Q: What does the study of doping limits (r²SCAN, against HSE06's band edges) give for HfTi3O8 in C222?
A: The p-type doping limit above the valence-band top is 1.82 eV and the n-type doping limit below the conduction-band bottom is -0.74 eV.

Task: estimate the the study of doping limits (r²SCAN, against HSE06's band edges) result for K2NiF4-type Ba<sub>2</sub>SnO<sub>4</sub>.
Answer: p-type doping limit above the valence-band top 0.81 eV and n-type doping limit below the conduction-band bottom 0.05 eV

Q: What does the study of doping limits (r²SCAN, against HSE06's band edges) give for Sr<sub>2</sub>Be<sub>2</sub>O<sub>3</sub>Te in #155?
A: The p-type doping limit above the valence-band top is -0.04 eV and the n-type doping limit below the conduction-band bottom is -0.45 eV.

Q: What does the study of doping limits (r²SCAN, against HSE06's band edges) give for Ba4HfTiSe4S4 in Cmmm?
A: The p-type doping limit above the valence-band top is 0.36 eV and the n-type doping limit below the conduction-band bottom is -0.94 eV.

Task: estimate the the study of doping limits (r²SCAN+rVV10, against HSE06's band edges) result for SnGe9 in P21.
Answer: p-type doping limit above the valence-band top -1.60 eV and n-type doping limit below the conduction-band bottom -0.58 eV

Q: What does the study of doping limits (r²SCAN+rVV10, against HSE06's band edges) give for IrAsTe in P213?
A: The p-type doping limit above the valence-band top is 0.23 eV, the n-type doping limit below the conduction-band bottom is 0.04 eV and the lower doping limit is 0.04 eV.

Task: estimate the the study of doping limits (r²SCAN+rVV10, against HSE06's band edges) result for SnSe in #160.
Answer: p-type doping limit above the valence-band top -0.62 eV and n-type doping limit below the conduction-band bottom 0.18 eV

Task: estimate the the study of doping limits (r²SCAN, against HSE06's band edges) result for InGaN<sub>2</sub> in #33.
Answer: p-type doping limit above the valence-band top 0.13 eV and n-type doping limit below the conduction-band bottom -1.89 eV

Task: estimate the the study of doping limits (r²SCAN+rVV10, against HSE06's band edges) result for MgIn2SnAs4 in I-4.
Answer: p-type doping limit above the valence-band top 0.57 eV and n-type doping limit below the conduction-band bottom -0.29 eV

Task: estimate the the study of doping limits (r²SCAN+rVV10, against HSE06's band edges) result for CaYGaSe<sub>4</sub> in #62.
Answer: p-type doping limit above the valence-band top 1.13 eV, n-type doping limit below the conduction-band bottom 0.66 eV and lower doping limit 0.66 eV

Q: What does the study of doping limits (r²SCAN, against HSE06's band edges) give for K<sub>2</sub>Mg<sub>2</sub>BiSb in #99?
A: The p-type doping limit above the valence-band top is -0.56 eV and the n-type doping limit below the conduction-band bottom is -0.36 eV.

Q: What does the study of doping limits (r²SCAN, against HSE06's band edges) give for Nd<sub>2</sub>MgZnSb<sub>2</sub>O<sub>2</sub> in #115?
A: The p-type doping limit above the valence-band top is -0.68 eV and the n-type doping limit below the conduction-band bottom is 0.74 eV.

Q: What does the study of doping limits (r²SCAN, against HSE06's band edges) give for ZnIn<sub>2</sub>SnN<sub>4</sub> in #31?
A: The p-type doping limit above the valence-band top is 1.35 eV and the n-type doping limit below the conduction-band bottom is -1.03 eV.

Q: What does the study of doping limits (r²SCAN+rVV10, against HSE06's band edges) give for Ru(N<sub>2</sub>)<sub>2</sub>(CN)<sub>2</sub> in #42?
A: The p-type doping limit above the valence-band top is 0.79 eV and the n-type doping limit below the conduction-band bottom is 0.38 eV.

Task: estimate the the study of doping limits (r²SCAN, against HSE06's band edges) result for CaIn<sub>2</sub>O<sub>4</sub> in #91.
Answer: p-type doping limit above the valence-band top 2.33 eV and n-type doping limit below the conduction-band bottom -0.63 eV

Q: What does the study of doping limits (r²SCAN, against HSE06's band edges) give for CuSi<sub>2</sub>P<sub>3</sub> in #9?
A: The p-type doping limit above the valence-band top is -0.46 eV and the n-type doping limit below the conduction-band bottom is -0.36 eV.

Q: What does the study of doping limits (r²SCAN+rVV10, against HSE06's band edges) give for PrOI in #129?
A: The p-type doping limit above the valence-band top is -0.23 eV and the n-type doping limit below the conduction-band bottom is -0.45 eV.

Task: estimate the the study of doping limits (r²SCAN, against HSE06's band edges) result for K3TiS3 in Cmce.
Answer: p-type doping limit above the valence-band top -0.47 eV and n-type doping limit below the conduction-band bottom 0.21 eV

Task: estimate the the study of doping limits (r²SCAN+rVV10, against HSE06's band edges) result for AlSi<sub>2</sub>Te in #164.
Answer: p-type doping limit above the valence-band top -0.56 eV and n-type doping limit below the conduction-band bottom 0.23 eV

Q: What does the study of doping limits (r²SCAN, against HSE06's band edges) give for NaLi<sub>5</sub>Ga<sub>7</sub>AlSb<sub>2</sub>Te<sub>12</sub> in #1?
A: The p-type doping limit above the valence-band top is 0.68 eV, the n-type doping limit below the conduction-band bottom is 0.70 eV and the lower doping limit is 0.68 eV.

Q: What does the study of doping limits (r²SCAN, against HSE06's band edges) give for Ga<sub>2</sub>O<sub>3</sub> in #194?
A: The p-type doping limit above the valence-band top is 1.97 eV and the n-type doping limit below the conduction-band bottom is -0.63 eV.

Q: What does the study of doping limits (r²SCAN+rVV10, against HSE06's band edges) give for In<sub>2</sub>TeSe<sub>4</sub> in #87?
A: The p-type doping limit above the valence-band top is 0.54 eV.

Task: estimate the the study of doping limits (r²SCAN, against HSE06's band edges) result for Mg4TeSe3 in P-6m2.
Answer: p-type doping limit above the valence-band top -0.48 eV and n-type doping limit below the conduction-band bottom 0.21 eV

Q: What does the study of doping limits (r²SCAN+rVV10, against HSE06's band edges) give for Tl<sub>2</sub>CaS<sub>4</sub> in #166?
A: The p-type doping limit above the valence-band top is 1.16 eV.

Q: What does the study of doping limits (r²SCAN+rVV10, against HSE06's band edges) give for CsLa<sub>2</sub>AgTe<sub>4</sub> in #14?
A: The p-type doping limit above the valence-band top is 0.82 eV, the n-type doping limit below the conduction-band bottom is 0.64 eV and the lower doping limit is 0.64 eV.

Task: estimate the the study of doping limits (r²SCAN+rVV10, against HSE06's band edges) result for Rb<sub>2</sub>O in #166.
Answer: p-type doping limit above the valence-band top 0.21 eV and n-type doping limit below the conduction-band bottom -0.83 eV

Task: estimate the the study of doping limits (r²SCAN+rVV10, against HSE06's band edges) result for ScAl3C3 in Pnma.
Answer: p-type doping limit above the valence-band top -0.26 eV and n-type doping limit below the conduction-band bottom -1.11 eV

Task: estimate the the study of doping limits (r²SCAN, against HSE06's band edges) result for ZnBeSe<sub>2</sub> in #31.
Answer: p-type doping limit above the valence-band top -0.77 eV and n-type doping limit below the conduction-band bottom 0.97 eV

Task: estimate the the study of doping limits (r²SCAN+rVV10, against HSE06's band edges) result for Ga<sub>2</sub>SbS<sub>2</sub> in #143.
Answer: p-type doping limit above the valence-band top -0.79 eV

Task: estimate the the study of doping limits (r²SCAN+rVV10, against HSE06's band edges) result for HgZn<sub>3</sub>Te<sub>4</sub> in #31.
Answer: p-type doping limit above the valence-band top -0.59 eV and n-type doping limit below the conduction-band bottom 0.48 eV

Task: estimate the the study of doping limits (r²SCAN, against HSE06's band edges) result for Ag<sub>2</sub>Te<sub>3</sub>O<sub>8</sub> in #2.
Answer: p-type doping limit above the valence-band top 1.29 eV

Task: estimate the the study of doping limits (r²SCAN, against HSE06's band edges) result for Ba<sub>2</sub>Cu<sub>2</sub>ZnO<sub>2</sub>Te<sub>2</sub> in #64.
Answer: p-type doping limit above the valence-band top -0.49 eV